Simulation summary

IrTi3Sc2 (R-3m) / SevenNet-0 (machine-learned potential) (remark: doubtful: it relaxed to a cell whose proportions differ from the given one's by over 8%) / energy of formation: -0.42 eV per atom
Sc3O (P6_3/mcm) / SevenNet-0 (machine-learned potential) / energy of formation: -1.54 eV per atom
lead(IV) oxide (C2/m) / PBEsol / energy of formation: -0.85 eV per atom [lab value: PbO2 (plattnerite, P42/mnm): formation enthalpy -277.4 kJ/mol (298.15 K)]
B3N2Sb (P3m1) / rev-vdW-DF2 / energy of formation: 0.06 eV per atom
SnTe3 (P4/mmm) / SCAN / energy of formation: -0.07 eV per atom
ZnAlSbS (R3m) / r2SCAN / energy of formation: -0.54 eV per atom
Rh2Cu3 (R-3m) / LAK / energy of formation: 0.14 eV per atom
HfV2Rh9 (P-3m1) / r2SCAN / energy of formation: -0.53 eV per atom
Al2RbKS4 (Pm) / LDA / energy of formation: -1.36 eV per atom
YLaSeS (R3m) / vdW-DF3-opt2 / energy of formation: -2.13 eV per atom
B4PAsSb2 (Pmm2) / HSE06 / energy of formation: 0.10 eV per atom
W3TaC2N2 (P3m1) / r2SCAN / energy of formation: -0.28 eV per atom
BeAg2SnTe4 (I-42m) / r²SCAN+D3(BJ)-ATM / energy of formation: -0.18 eV per atom
TiNaKRbOF5 (Imm2) / SCAN (remark: doubtful: it includes the strain energy of another functional's geometry) / energy of formation: -3.33 eV per atom
Rb2SeCl4Br2 (I4/mmm) / r²SCAN+D4 (remark: doubtful: it includes the strain energy of another functional's geometry) / energy of formation: -1.32 eV per atom
NbCu3S2Te2 (Cmm2) / r2SCAN / energy of formation: -0.55 eV per atom